{"formula": "CoMn", "sg": "R3̄m", "case": "(101̄0) surface, 4.9-Å-thick slab", "xc": "DFT-PBE", "remark": "doubtful", "density of states within about 0.2 eV of the Fermi level [states/eV per atom]": 1.925}
{"formula": "TaC (tantalum carbide)", "case": "thin film exposing the (110) face, slab thickness of about 9 Å", "xc": "DFT-PBEsol", "density of states within about 0.2 eV of the Fermi level [states/eV per atom]": 0.368}
{"formula": "Au₂In₃Sn", "sg": "R3m", "case": "(112̄0) surface, 7.0-Å-thick slab", "xc": "DFT-PBE", "remark": "doubtful", "density of states within about 0.2 eV of the Fermi level [states/eV per atom]": 0.544}
{"formula": "TiW", "sg": "Cmmm", "case": "(100) surface, 4.7-Å-thick slab", "xc": "DFT-PBEsol", "density of states within about 0.2 eV of the Fermi level [states/eV per atom]": 1.070}
{"formula": "Lu", "sg": "P63/mmc", "xc": "DFT-PBEsol", "density of states within about 0.2 eV of the Fermi level [states/eV per atom]": 1.708, "mean Fermi velocity [10⁵ m/s]": 3.056}
{"formula": "RuIr", "sg": "P6̄m2", "xc": "revPBE", "density of states within about 0.2 eV of the Fermi level [states/eV per atom]": 0.876, "mean Fermi velocity [10⁵ m/s]": 5.571}
{"formula": "L10 NiFe", "sg": "P4/mmm", "case": "(110) surface, 3.6 Å film", "xc": "DFT-PBEsol", "density of states within about 0.2 eV of the Fermi level [states/eV per atom]": 1.066, "spin polarisation near the Fermi level [%]": -68.68, "largest spin moment on one atom [μB]": 2.923}
{"formula": "BaMgGe", "sg": "P4/nmm", "xc": "DFT-PBE", "density of states within about 0.2 eV of the Fermi level [states/eV per atom]": 0.120}
{"formula": "W3Mo", "sg": "Immm", "case": "(010) surface, 4.5 Å film", "xc": "DFT-PBE", "density of states within about 0.2 eV of the Fermi level [states/eV per atom]": 1.007}
{"formula": "C54 TiGe2", "sg": "Fddd", "case": "(001) surface, 4.4 Å film", "xc": "DFT-r2SCAN", "density of states within about 0.2 eV of the Fermi level [states/eV per atom]": 0.459}
{"formula": "LiZn", "sg": "Fd3̄m", "case": "(001) surface, 4.5-Å-thick slab", "xc": "DFT (LDA)", "density of states within about 0.2 eV of the Fermi level [states/eV per atom]": 0.408}
{"formula": "Li₂CuO₂ (lithium cuprate)", "sg": "Immm", "case": "(010) surface, 7.2-Å-thick slab", "xc": "DFT (LDA)", "density of states within about 0.2 eV of the Fermi level [states/eV per atom]": 0.191, "spin polarisation near the Fermi level [%]": -0.30, "largest spin moment on one atom [μB]": 0.504}
{"formula": "Ru₂B₃", "sg": "P6₃/mmc", "xc": "DFT-PBEsol", "density of states within about 0.2 eV of the Fermi level [states/eV per atom]": 0.201}
{"formula": "C54 TiSi2", "sg": "Fddd", "case": "(010) surface, 4.1 Å film", "xc": "DFT-PBE", "density of states within about 0.2 eV of the Fermi level [states/eV per atom]": 0.743}
{"formula": "hexagonal rhenium diboride", "case": "(101̄0) surface, 7.6-Å-thick slab", "xc": "DFT-r2SCAN", "density of states within about 0.2 eV of the Fermi level [states/eV per atom]": 0.286}
{"formula": "Fe (iron)", "case": "thin film exposing the (0001) face, approximately 10 Å thick, with Co on the outermost Fe sites", "xc": "DFT-r2SCAN", "density of states within about 0.2 eV of the Fermi level [states/eV per atom]": 1.056, "spin polarisation near the Fermi level [%]": -75.20, "largest spin moment on one atom [μB]": 2.679}